Calculated properties

C8H4ClN2OTl (space group P21/c) was studied in r²SCAN+rVV10, where its stiffness coefficient c44 equals 12.1 GPa, its stiffness coefficient c55 equals 2.8 GPa, its stiffness coefficient c66 equals 5.5 GPa, its stiffness coefficient c15 equals -0.1 GPa, its stiffness coefficient c25 equals 0.4 GPa and its stiffness coefficient c35 equals 1.8 GPa.
orthorhombic In4Pd2Tm5 (space group Pbam) was studied in r2SCAN meta-GGA, where its stiffness coefficient c11 equals 125 GPa, its stiffness coefficient c12 equals 48.2 GPa, its stiffness coefficient c13 equals 59.3 GPa, its stiffness coefficient c22 equals 143 GPa, its stiffness coefficient c23 equals 58.1 GPa and its stiffness coefficient c33 equals 101 GPa.
Within r²SCAN+U, monoclinic SnMn5O8 (space group C2) is found to have a stiffness coefficient c44 of 57.2 GPa, a stiffness coefficient c55 of 58.0 GPa, a stiffness coefficient c66 of 75.9 GPa, a stiffness coefficient c15 of 1.9 GPa, a stiffness coefficient c25 of 0.9 GPa and a stiffness coefficient c35 of -0.9 GPa.
monoclinic lithium hexahydroxostannate (space group P21/c) was studied in r2SCAN meta-GGA, where its stiffness coefficient c46 equals 3.1 GPa.
orthorhombic Cu2SiS3 (space group Fdd2) was studied in r2SCAN meta-GGA, where its stiffness coefficient c11 equals 144 GPa, its stiffness coefficient c12 equals 42.2 GPa, its stiffness coefficient c13 equals 72.6 GPa, its stiffness coefficient c22 equals 155 GPa, its stiffness coefficient c23 equals 71.7 GPa and its stiffness coefficient c33 equals 123 GPa.
Within r2SCAN meta-GGA, monoclinic CoZrSc4 (space group C2/m) is found to have a stiffness coefficient c44 of 46.0 GPa, a stiffness coefficient c55 of 36.2 GPa, a stiffness coefficient c66 of 36.6 GPa, a stiffness coefficient c15 of -7.2 GPa, a stiffness coefficient c25 of -6.5 GPa and a stiffness coefficient c35 of 8.1 GPa.
monoclinic ZnBa2Ge (space group P21/m) was studied in r2SCAN meta-GGA, where its stiffness coefficient c46 equals -3.3 GPa.
Ba2MgH6 (space group P-3m1) was studied in r2SCAN meta-GGA, where its stiffness coefficient c11 equals 88.3 GPa, its stiffness coefficient c12 equals 14.7 GPa, its stiffness coefficient c13 equals 19.4 GPa, its stiffness coefficient c33 equals 77.2 GPa, its stiffness coefficient c44 equals 32.6 GPa and its stiffness coefficient c14 equals -8.2 GPa.
Within r²SCAN+rVV10, monoclinic dicesium plutonyl tetrachloride (space group C2/m) is found to have a stiffness coefficient c46 of -2.5 GPa.
cubic MoAl6Cd4O16 (space group I-43m) was studied in r2SCAN meta-GGA, where its stiffness coefficient c11 equals 118 GPa, its stiffness coefficient c12 equals 79.7 GPa and its stiffness coefficient c44 equals 48.8 GPa.
orthorhombic AlY3Ge3 (space group Cmcm) was studied in r2SCAN meta-GGA, where its stiffness coefficient c44 equals 39.0 GPa, its stiffness coefficient c55 equals 69.7 GPa and its stiffness coefficient c66 equals 62.2 GPa.
BiGa2Se4 (space group P4/nnc) was studied in r²SCAN+rVV10, where its stiffness coefficient c11 equals 52.9 GPa, its stiffness coefficient c12 equals 3.6 GPa, its stiffness coefficient c13 equals 10.7 GPa, its stiffness coefficient c33 equals 86.3 GPa, its stiffness coefficient c44 equals 18.0 GPa and its stiffness coefficient c66 equals 15.1 GPa.
pseudowollastonite-type strontium metagermanate (space group C2/c) was studied in r2SCAN meta-GGA, where its stiffness coefficient c44 equals 53.6 GPa, its stiffness coefficient c55 equals 54.4 GPa, its stiffness coefficient c66 equals 33.3 GPa, its stiffness coefficient c15 equals -0.5 GPa, its stiffness coefficient c25 equals -2.6 GPa and its stiffness coefficient c35 equals 3.6 GPa.
monoclinic ZnAg2La2 (space group C2/m) was studied in r2SCAN meta-GGA, where its stiffness coefficient c46 equals 1.6 GPa.
triclinic Cr3TiP6O24 (space group P1) was studied in r²SCAN+U, where its stiffness coefficient c11 equals 130 GPa, its stiffness coefficient c12 equals 10.5 GPa, its stiffness coefficient c13 equals 41.7 GPa, its stiffness coefficient c22 equals 125 GPa, its stiffness coefficient c23 equals 42.9 GPa and its stiffness coefficient c33 equals 91.4 GPa.
tetragonal AlGa2Hf (space group P4/mmm) was studied in r2SCAN meta-GGA, where its stiffness coefficient c11 equals 143 GPa, its stiffness coefficient c12 equals 89.2 GPa, its stiffness coefficient c13 equals 82.0 GPa, its stiffness coefficient c33 equals 185 GPa, its stiffness coefficient c44 equals 52.2 GPa and its stiffness coefficient c66 equals 39.8 GPa.
Within r2SCAN meta-GGA, hexagonal InHf4AsN2 (space group P-6m2) is found to have a stiffness coefficient c11 of 285 GPa, a stiffness coefficient c12 of 89.0 GPa, a stiffness coefficient c13 of 115 GPa, a stiffness coefficient c33 of 291 GPa and a stiffness coefficient c44 of 119 GPa.
Within r2SCAN meta-GGA, monoclinic copper chromate (space group C2/c) is found to have a stiffness coefficient c44 of 3.0 GPa, a stiffness coefficient c55 of 54.4 GPa, a stiffness coefficient c66 of 12.8 GPa, a stiffness coefficient c15 of -4.6 GPa, a stiffness coefficient c25 of 5.6 GPa and a stiffness coefficient c35 of -15.9 GPa.
CsB3H8 (space group Cmcm) was studied in r2SCAN meta-GGA, where its stiffness coefficient c11 equals 21.6 GPa, its stiffness coefficient c12 equals 4.3 GPa, its stiffness coefficient c13 equals 4.5 GPa, its stiffness coefficient c22 equals 29.2 GPa, its stiffness coefficient c23 equals 1.8 GPa and its stiffness coefficient c33 equals 26.6 GPa.
tetragonal Ga6MnY (space group P4/mmm) was studied in r2SCAN meta-GGA, where its stiffness coefficient c11 equals 141 GPa, its stiffness coefficient c12 equals 43.1 GPa, its stiffness coefficient c13 equals 53.2 GPa, its stiffness coefficient c33 equals 139 GPa, its stiffness coefficient c44 equals 48.5 GPa and its stiffness coefficient c66 equals 50.4 GPa.
Within r2SCAN meta-GGA, tetragonal IrCo2Fe (space group P4/mmm) is found to have a stiffness coefficient c11 of 410 GPa, a stiffness coefficient c12 of 81.1 GPa, a stiffness coefficient c13 of 194 GPa, a stiffness coefficient c33 of 293 GPa, a stiffness coefficient c44 of 156 GPa and a stiffness coefficient c66 of 21.4 GPa.
cubic Pt4CuSe8 (space group F-43m) was studied in r2SCAN meta-GGA, where its stiffness coefficient c11 equals 94.7 GPa, its stiffness coefficient c12 equals 52.6 GPa and its stiffness coefficient c44 equals 35.2 GPa.
Mn2Te3O8 (space group C2/c) was studied in r²SCAN+U, where its stiffness coefficient c46 equals -0.7 GPa.
Within r²SCAN+rVV10, triclinic C19H24Cl2N2O9 (space group P1) is found to have a stiffness coefficient c45 of 1.6 GPa, a stiffness coefficient c46 of 0.5 GPa and a stiffness coefficient c56 of 2.2 GPa.
Within r2SCAN meta-GGA, Sc5Zr2 (space group C2/c) is found to have a stiffness coefficient c46 of -2.0 GPa.
orthorhombic Ga2Sr2Ba (space group Cmc21) was studied in r²SCAN+rVV10, where its stiffness coefficient c11 equals 47.7 GPa, its stiffness coefficient c12 equals 12.0 GPa, its stiffness coefficient c13 equals 15.5 GPa, its stiffness coefficient c22 equals 39.1 GPa, its stiffness coefficient c23 equals 8.9 GPa and its stiffness coefficient c33 equals 22.7 GPa.
Within r²SCAN+rVV10, C14H24Br3CoN4 (space group P-1) is found to have a stiffness coefficient c45 of -0.1 GPa, a stiffness coefficient c46 of 0.8 GPa and a stiffness coefficient c56 of 1.2 GPa.
Within r2SCAN meta-GGA, Y2MgAu3 (space group P-3m1) is found to have a stiffness coefficient c11 of 121 GPa, a stiffness coefficient c12 of 81.8 GPa, a stiffness coefficient c13 of 66.7 GPa, a stiffness coefficient c33 of 126 GPa, a stiffness coefficient c44 of 19.2 GPa and a stiffness coefficient c14 of -7.3 GPa.
monoclinic Sc6As2TeS3 (space group C2/m) was studied in r2SCAN meta-GGA, where its stiffness coefficient c44 equals 84.2 GPa, its stiffness coefficient c55 equals 51.2 GPa, its stiffness coefficient c66 equals 47.3 GPa, its stiffness coefficient c15 equals 15.6 GPa, its stiffness coefficient c25 equals -11.0 GPa and its stiffness coefficient c35 equals -9.6 GPa.
Within r2SCAN meta-GGA, orthorhombic IrNiLa2 (space group Amm2) is found to have a stiffness coefficient c44 of 20.1 GPa, a stiffness coefficient c55 of 34.1 GPa and a stiffness coefficient c66 of 16.3 GPa.
tetragonal GaPd6Te (space group P4/mmm) was studied in r2SCAN meta-GGA, where its stiffness coefficient c11 equals 203 GPa, its stiffness coefficient c12 equals 135 GPa, its stiffness coefficient c13 equals 138 GPa, its stiffness coefficient c33 equals 201 GPa, its stiffness coefficient c44 equals 51.0 GPa and its stiffness coefficient c66 equals 52.6 GPa.
monoclinic Ru2Sr2Ge2C (space group C2/m) was studied in r2SCAN meta-GGA, where its stiffness coefficient c46 equals 2.8 GPa.